Calculated properties

Crystal & System & Method & Remark & Result \\
\hline
non-crystalline Al2O3 with 7.2 surface OH groups per square nanometer & WCl5 adsorbed, surface cell area 1.11 nm² & transition-state theory on ωB97M-V//r²SCAN+rVV10 & not checked against measurements; includes a surface proton's move; one patch of a glass that a learned potential made; the adsorbed molecule has a nearly broken bond; the slab has a lower form & Arrhenius desorption activation energy of the intact molecule at 250 °C 2.24 eV; log10 of the rate coefficient for molecular desorption in s⁻¹ at 150 °C -7.7; log10 of the rate coefficient for molecular desorption in s⁻¹ at 250 °C -2.6; log10 of the rate coefficient for molecular desorption in s⁻¹ at 350 °C 0.8; log10 of the rate coefficient for molecular desorption in s⁻¹ at 450 °C 3.3 \\
gaseous SeOF & name: fluorooxoselenium & binary-encounter-Bethe (BEB) theory on Hartree-Fock orbitals with an ωB97M-V threshold & not checked against measurements & peak electron-impact TICS 5.36 Å²; electron energy at the peak of the ionisation cross section 93 eV \\
a-Si3N4 surface bearing 4.3 NH2 groups and 4.3 NH groups per nm² & ethanethiol adsorbed, cell footprint 1.16 nm², gas pressure set to 10 Pa & transition-state theory on optB88-vdW//r²SCAN+rVV10 & not checked against measurements; one patch of a glass that a learned potential made; the slab has a lower form & log₁₀ of the equilibrium fractional surface coverage of the undissociated molecule at 250 °C, reactions excluded -5.9 \\
AlN(10-10) fully covered by NH2 on the top Al sites and H on the top N sites, one per site & reaction N-H* + N-AlCl2* → (N)2AlCl* + HCl (later ligand exchange; following N-H* + AlCl3 → N-AlCl2* + HCl; the grafted Al is bonded to one N and two NH2 of the surface), 0.93 nm² supercell & transition-state theory on rev-vdW-DF2//r²SCAN+rVV10 & r2SCAN+rVV10 missed its lab check on barriers; may be largely strain; other bonds change too; the products lie above the transition state; the saddle may be that of another motion & base-10 logarithm of the barrier-crossing rate constant in s⁻¹ at 100 °C -10.5; base-10 logarithm of the barrier-crossing rate constant in s⁻¹ at 200 °C -5.5; base-10 logarithm of the barrier-crossing rate constant in s⁻¹ at 300 °C -2.2; base-10 logarithm of the barrier-crossing rate constant in s⁻¹ at 400 °C 0.1 \\